1. MoO2(C2H4)I adsorbed on Mo(110): rev-vdW-DF2 Mo-H bond length within the adsorbate 2.10 Å, C-C bond length within the adsorbate 1.48 Å, C-H bond length within the adsorbate 1.15 Å, Mo-I bond length within the adsorbate 2.85 Å, longest Mo-O bond length within the adsorbate 2.15 Å